Crystal & Space group & Case & Functional & Remark & Defect formation energy [eV] \\
\hline
L1₁-ordered PtCu & - & neutral vacant Cu site ($\mathrm{Va_{Cu}}$), Cu-rich limit & r2SCAN & - & 1.03 \\
ZnGeAs$_2$ & P-4m2 & neutral vacant Ge site ($\mathrm{Va_{Ge}}$), Ge-rich limit & r2SCAN & ends as As on Ge's site beside a vacancy of As & 1.78 \\
half-Heusler CaAuBi & - & neutral vacant Au site ($\mathrm{Va_{Au}}$), Au-rich limit & r2SCAN+rVV10 & - & 0.38 \\
A15 Nb$_3$Sn & Pm-3n & neutral vacant Sn site ($\mathrm{Va_{Sn}}$), Sn-rich limit & r2SCAN & ends as Nb on Sn's site beside a vacancy of Nb & 2.83 \\
CuPt-ordered In2AsP & R3m & neutral P vacancy, P-rich & r2SCAN+rVV10 & - & 2.98 \\
Ag$_2$Mo$_2$O$_7$ & P-1 & neutral vacant Mo site ($\mathrm{Va_{Mo}}$), Wyckoff position 2i (0.33, 0.32, 0.75), Mo-rich limit & r2SCAN & - & 10.27 \\
SnSe2 & R-3m & neutral Se vacancy, Se-rich & r2SCAN+rVV10 & - & 1.12 \\
CaZnSi$_3$O$_8$ & P-1 & neutral vacant O site ($\mathrm{Va_{O}}$), Wyckoff position 2i (0.27, 0.84, 0.35), O-rich limit & r2SCAN & - & 5.11 \\
Pb$_{15}$TiO$_{17}$ & Pmm2 & neutral vacant Pb site ($\mathrm{Va_{Pb}}$), Wyckoff site 2h, x = 0.5, y = 0.44, z = 0.5, lead-rich growth & r2SCAN+rVV10 & - & 4.29 \\
In$_4$SnS$_4$ & Pa-3 & neutral vacant S site ($\mathrm{Va_{S}}$), Wyckoff 8c, x = 0.42, y = 0.42, z = 0.42, sulfur-rich & r2SCAN+rVV10 & - & 2.12 \\
C$_4$H$_{20}$MnN$_4$Te$_2$ & C2/c & neutral vacant Te site ($\mathrm{Va_{Te}}$), Te-rich limit & r2SCAN+rVV10 & - & 0.94 \\
TlScF4 & C2/c & neutral Tl vacancy, Tl-rich & r2SCAN & - & 3.62 \\
LaFe4Sb12 & Im-3 & neutral Fe vacancy, Fe-rich & r2SCAN & - & 1.28 \\
La2Ti2O7 & Cmc21 & neutral O vacancy, site 4a at 0 0.38 0.81, O-rich & r2SCAN & - & 5.65 \\
TaMnGe & P-62m & neutral vacant Mn site ($\mathrm{Va_{Mn}}$), Mn-rich limit & r2SCAN & - & 1.22 \\
BaAlGe & P-6m2 & neutral vacant Al site ($\mathrm{Va_{Al}}$), Al-rich limit & r2SCAN & - & 0.83 \\
SmZn12 & I4/mmm & neutral Zn vacancy, site 8f at 0.25 0.25 0.25, Zn-rich & r2SCAN & - & 0.85 \\
NbNiTe$_5$ & Cmcm & neutral vacant Te site ($\mathrm{Va_{Te}}$), 8f site at (0, 0.4, 0.07), Te-rich conditions & r2SCAN+rVV10 & - & 1.76 \\
Ta4SiTe4 & Pbam & neutral Te vacancy, site 4g at 0.18 0.81 0, Te-rich & r2SCAN+rVV10 & - & 2.59 \\
luzonite-type In$_{0.25}$Ga$_{0.75}$P & - & neutral vacant P site ($\mathrm{Va_{P}}$), P-rich limit & r2SCAN & - & 3.30 \\
LiH2C5O4 & P-1 & neutral H vacancy, site 2i at 0.35 0.44 0.33, H-rich & r2SCAN & - & 2.54 \\
InF$_3$ & R-3c & neutral vacant F site ($\mathrm{Va_{F}}$), F-rich limit & r2SCAN & - & 5.26 \\
Ag$_2$Cu(NO$_3$)$_4$ & P-1 & neutral vacant O site ($\mathrm{Va_{O}}$), Wyckoff position 2i (0.14, 0.21, 0.92), O-rich limit & r2SCAN & - & 1.04 \\
La$_3$Ni$_2$B$_2$N$_3$ & I4/mmm & neutral vacant Ni site ($\mathrm{Va_{Ni}}$), Ni-rich limit & r2SCAN & - & 1.37 \\